DFT results

With r2SCAN, we obtain for HgZn7S8 (space group P3m1) an a of 3.844 Å, a c-axis lattice parameter of 25.35 Å, a mass per unit volume of 4.681 g cm⁻³ and an average nearest-neighbor distance ⟨d_NN⟩ of 2.341 Å.
With PBEsol, we obtain for LaYTa2O8 (space group P2) (-1.2% biaxial strain in the (001) plane) a lowest optical phonon frequency at Γ (imaginary shown as negative) of 111.2 cm-1, an average high-frequency dielectric constant of 4.754 and a static refractive index n(0) averaged over directions of 2.180.
Calculations on MgGeN2 (space group I-42d) with PBEsol yield a lowest optical phonon frequency at Γ (imaginary shown as negative) of 248.8 cm-1, an average high-frequency dielectric constant of 5.135, an average lattice thermal conductivity at 300 K of 59.40 W/(m·K), a basal-plane (⊥ c) lattice thermal conductivity at T = 300 K of 58.04 W/(m·K), a c-axis component of the lattice thermal conductivity tensor at 300 K of 62.12 W/(m·K) and a lattice thermal conductivity (κ_xx + κ_yy + κ_zz)/3 at 300 K with one isotope per element of 65.76 W/(m·K).
With HSE06, we obtain for TaAu3 (space group P4/nmm) a V/N of 17.6 Å3/atom.
Calculations on ZnHfN2 (space group I-42d) with LDA yield a modulus of rigidity (Hill average) of 46.68 GPa, an E_Hill of 128.1 GPa, a Poisson's ratio (Voigt–Reuss–Hill average) of 0.372, a v_L (polycrystal) of 5.120 km/s and a v_t (polycrystal) of 2.314 km/s.
Calculations on Ca3GaO (space group Pm-3m) (ε_biax = -1.6% in the (001) plane) with r2SCAN (remark: doubtful: the k-mesh, or the interpolation on it, may be too coarse) yield a mass per unit volume of 3.202 g cm⁻³, an average nearest-neighbor distance ⟨d_NN⟩ of 2.558 Å, a d_max from Ga to its first coordination shell of 3.372 Å and a strain component in the direction normal to (001) of 1.388 %.
Calculations on Nb3Mo5 (space group Amm2) with LDA (remark: doubtful: it includes the strain energy of another functional's geometry) yield an E_form of -0.08 eV/atom.
Calculations on body-centered cubic Mo (uniaxial strain ε = -1.5% along [001]) with r2SCAN yield an intrinsic resistivity at 300 K of 5.3 micro-ohm cm. Experimentally, unstrained Mo (Im-3m) has a resistivity of 5 μΩ cm (bulk).
Calculations on TiAu4 (space group I4/m) with r2SCAN yield an E_form of -0.31 eV/atom.
With PBEsol, we obtain for SnHfSi2O8 (space group C2/m) a v_t (polycrystal) of 4.438 km/s and a Debye temperature derived from elastic moduli of 682.0 K.
With r2SCAN+rVV10, we obtain for Rb2CrH5 (space group P4/mmm) (remark: not the ground state) a V/N of 17.7 Å3/atom.
With r2SCAN, we obtain for Ag2PbSnCl6 (space group R3) (remark: without LO-TO splitting) a highest optical phonon frequency at Γ of 229 cm-1.